Calculated properties

TASK gives an ordered NaCl₀.₈Br₀.₂(010) slab [C2/m] (4.0 Å thick) an E_vac − E_VBM of 6.77 eV.

DFT-LDA predicts that a Zn₂NI(100) slab [Pnma] (9.5 Å thick) has an E_vac − E_VBM of 6.07 eV.

N12-SX predicts that the (100) surface of K4AgCl5 [I4] (14.3 Å film) has an E_vac − E_VBM of 5.89 eV.

DFT-LDA predicts that the (010) surface of cadmium zinc selenide (Cd₂ZnSe₃) [Imm2] (6.3 Å thick) has an E_vac − E_VBM of 5.61 eV.